Calculated properties

| compound | space group | system | method | remark | result |
|---|---|---|---|---|---|
| Ba2InO4 | I4/mmm | (001) slab, film 13.1 angstroms in thickness | r2SCAN | - | average nearest-neighbor distance 2.288 angstrom; film thickness (nucleus to nucleus) 10.92 angstrom; smallest interatomic separation 2.114 angstrom |
| L12 TaCo3 | - | (311) slab, film 6.5 angstroms in thickness | PET-OMat-S (machine-learned potential) | - | specific surface energy 2.84 J/m² |
| Sc4CSb2 | I4/mmm | neutral H interstitial, 35-atom supercell | HSE06 | - | D(E) averaged from about 0.4 eV below to about 0.4 eV above EF 0.592 states/eV per atom |
| InGa2Al5As8 | Cm | Zn substituting for Al (site 1 of 5), 1 in 10 | PET-OMAD-S+D3(BJ) (machine-learned potential) | - | energy of substitution 0.87 eV |
| GaAlSe3 | - | neutral antisite Al on the Ga sublattice in a sheet, 30-atom supercell | GAM | doubtful | valence band maximum below the vacuum level 6.13 eV |
| Hf3PtAl3Ge2 | P-62m | - | r2SCAN | - | atomic volume 17.2 A^3/atom |
| KAgCdS2 | P2/c | neutral K vacancy, pure-element reservoirs, 30-atom supercell | HSE06 | doubtful: it includes the strain energy of another functional's geometry | E_f 3.90 eV |
| SnPbGeBr6 | P312 | - | rev-vdW-DF2 | - | shear modulus (VRH average) 7.45 GPa; VRH-averaged elastic modulus E 19.40 GPa; ΔH_mix relative to Pb2GeBr6 (P-31m) and Sn2GeBr6 (P-31m) 0.161 meV atom⁻¹; polycrystalline Poisson's ratio ν (Hill average) 0.301; harmonic average of the effective mass of holes over crystal directions 0.881 m_e |
| In3Ga2Te5 | C2/m | - | r2SCAN | - | a 14.25 angstrom; cell length b 4.309 angstrom; c-axis lattice parameter 10.60 angstrom |
| SbVO4 | I4_1md | - | r2SCAN-L | - | maximum site-projected spin moment 1.816 Bohr magnetons |
| CaMnRhP2 | I-4m2 | neutral antisite Mn on the P sublattice, 25-atom supercell | HSE06 | - | D(E) averaged from about 0.4 eV below to about 0.4 eV above EF 0.279 states/eV per atom; spin polarization near the Fermi level 17.61 %; net μ_spin per cell 24.02 Bohr magnetons; maximum site-projected spin moment 3.869 Bohr magnetons |
| NbVFe2 | P4/mmm | Ta-for-vanadium substitution, 1/8 substitution | r2SCAN+rVV10 | doubtful | energy of substitution 0.18 eV |